According to HSE06+rVV10 on r2SCAN+rVV10 geometries, one Au atom on free-standing monolayer GaSe with one Se vacancy in the upper face (remark: the same calculation in r2SCAN+rVV10 missed its lab check) has a binding energy at the most stable site, relative to the free atom (positive = bound) of 3.35 eV and a ΔE at the most stable site, relative to an adatom on the defect-free sheet of -2.57 eV. According to r2SCAN on r2SCAN+rVV10 geometries, a surface O atom (bonded to Ga and In, and to Ga of the adsorbate; 0.4 Å below the adsorbate-free surface's top heavy atom) beside the adsorbed product of the step O-GaMe2* + H2O → O-GaMe(OH)* + CH4 (earlier: GaMe3 binds at O-H and loses Me as CH4) on a-InGaZnO4 with OH coverage of 6.9 nm⁻² (coverage 0.86 × 10¹⁴ cm⁻²) (remark: one small patch, and a learned potential made the glass; the surface is metastable, as it has a lower form; the product may have lower forms) has a Bader atomic charge q(O) in the electronic ground state of -1.29 e and a Bader charge on core-ionised O, counting the hole's positive charge of -0.79 e. According to PBEsol, a single W adatom on Ru(0001) with a quarter monolayer of S (remark: not checked against measurements; the added element's arrangement is assumed) has a hopping diffusion barrier E_hop along the lowest-barrier direction of 0.966 eV. At the CCSD(T)//ωB97X-D3(BJ) level, gaseous Ge2H6 (name: digermane) (remark: not checked against measurements) shows an adiabatic IP of 9.35 eV. According to HSE06 (partly with r2SCAN force constants) + T-matrix and Boltzmann transport, Si on P's site in zinc-blende BP (space group F-43m) (charge -1, no free-carrier scattering, 1e20 defects/cm³) (remark: the same calculation in r2SCAN missed its lab check on dopants that give free carriers; the change in the bonds probably reaches beyond the atoms calculated) has a drop in κ_lat at room temperature of 7.4 % and an increase in inverse thermal conductivity at room temperature of 0.15 m K/kW. According to RPBE + dilute-defect thermodynamics, Hf_Al–Al_i defect pair in AlHf (space group Cmcm, No. 63) (minimum-energy arrangement from the configurations searched) (remark: not checked against measurements) has an apparent activation energy of defect formation at 300 °C in the perfectly stoichiometric compound of 3.71 eV, an apparent defect formation energy at 300 °C, 0.2 at.% excess Al of 4.31 eV and an apparent defect formation energy at 300 °C, 0.2 at.% excess Hf of 3.12 eV. According to PBEsol ΔSCF on r2SCAN geometries, the Zr_{Si}-Na_{i} complex in alpha-quartz SiO2 (space group P3_221, No. 154) (charge +1, atom: O with 1 Si at 1.62 Å, 1 Zr at 1.98 Å and 1 Na at 2.37 Å, 2.0 Å from the defect) (remark: such values missed their lab check) has an O 1s core-level shift relative to the perfect crystal of 0.18 eV. According to rev-vdW-DF2, AlH(CH3)2 adsorbed on the Al/Ni-terminated (110) surface of NiAl precovered with Al at 12.8 nm⁻² (slab cell with a surface area of 0.94 nm²) has a net QTAIM charge on the adsorbate of -0.27 e, a ΔΦ_ads of 0.08 eV and a highest-frequency harmonic mode of the adsorbate of 3006 cm⁻¹. According to LAK ΔSCF on r2SCAN geometries, an In atom (with a share of the trapped electrons; neighbours O at 2.06, 2.13, 2.25 and 2.27 Å; nearest metal Zn at 3.18 Å; 1.96 Å from the defect) at an O vacancy holding one H (charge -1; as H on metal; the missing O was bonded to 1 In, 1 Ga and 1 Zn; nearest metals In at 1.7 Å, In at 2.0 Å, In at 2.3 Å, Zn at 2.3 Å and Zn at 3.7 Å) in amorphous phase of In-Ga-Zn-O with 5:1:6 cation stoichiometry (remark: not checked against measurements; a learned potential made the glass; the structure isn't a minimum in HSE06; metals trap two of the electrons, and in HSE06 such forms are almost never as stable as charge +1; without the cell's charged background, about 0.2 eV higher per unit of positive charge) has an E_B(In 3d) − ⟨E_B(In 3d, defect-free film)⟩ of -0.40 eV. At the r2SCAN-D4//ωB97X-D3(BJ) level, gas-phase formation of the bare B⁺ ion via e⁻ + B(OH) → B⁺ + OH + 2e⁻ (remark: not checked against measurements) shows a thermodynamic threshold (T = 0 K) of 15.40 eV. According to transition-state theory on optB88-vdW//r2SCAN+rVV10, tricarbonyl(2,3-dimethylbutadiene)ruthenium adsorbed on amorphous Ta2O5 with 4.7×10¹⁴ OH/cm² (in-plane cell area 1.27 nm²) (remark: not checked against measurements; one patch of a glass that a learned potential made; the slab has a lower form) has an Arrhenius activation energy of molecular desorption at 250 °C of 1.20 eV, a log10(k_des/s⁻¹) for molecular desorption at 150 °C of 3.9, a log10(k_des/s⁻¹) for molecular desorption at 250 °C of 6.7, a log10(k_des/s⁻¹) for molecular desorption at 350 °C of 8.5 and a log10(k_des/s⁻¹) for molecular desorption at 450 °C of 9.8. According to r2SCAN, interstitially dissolved N at the [1-10] symmetric tilt Σ3 (112) grain boundary in CsCl-type IrAl (best interstitial site found, one segregated atom per 0.88 nm² of boundary plane) (remark: not checked against measurements) has an E_seg relative to a bulk IrAl interstitial site (negative = bound) of -2.16 eV. At the r2SCAN level, an O atom (bonded to 2 In and 2 Ga; 3.56 Å from the defect) at an O vacancy holding one H (charge +1; as H on metal; the missing O was bonded to 2 In, 1 Ga and 1 Zn; nearest metals In at 2.1 Å, In at 2.2 Å, Ga at 2.2 Å, Zn at 2.6 Å and Zn at 3.6 Å) in amorphous In-Ga-Zn oxide (In:Ga:Zn = 1:3:2) (remark: not checked against measurements; a learned potential made the glass; without the cell's charged background, about 0.2 eV higher per unit of positive charge; with the core hole its sign may differ) shows an initial-state chemical shift of the O 1s binding energy from its mean in the defect-free film of 0.53 eV and an initial-state O 1s core-level binding energy shift relative to the same atom in the defect-free structure of 0.12 eV. According to rev-vdW-DF2//r2SCAN+rVV10, bis(cyclopentadienyl)dimethylhafnium adsorbed on hydroxylated ZrO2(-111) in the monoclinic phase, with 4.5 bridging OH/nm² (in-plane cell area 1.33 nm²) (remark: not checked against measurements; includes a rearrangement of the surface) has a molecular adsorption energy (negative if bound) of -0.90 eV. At the LDA level, wurtzite AlN co-doped with Mg on 8.33% of cation sites and O on 8.33% of anion sites (relaxed lattice parameters and positions (zero stress), one Al44Mg4N44O4 SQS, no configurational averaging) (remark: the same calculation in r2SCAN+rVV10 missed its lab check) shows an electronic dielectric constant in the basal plane of 4.34 and an out-of-plane optical dielectric constant (parallel to c) of 4.55. According to ωB97M-V//ωB97X-D3(BJ), gaseous Zn(MeCp)2 (name: bis(methylcyclopentadienyl)zinc) has a weight of C-centered 2p orbitals in the vertical-ionization hole orbital of 95 % and a root-mean-square (RMS) radius of the orbital from which the electron is removed in vertical ionization of 2.0 Å.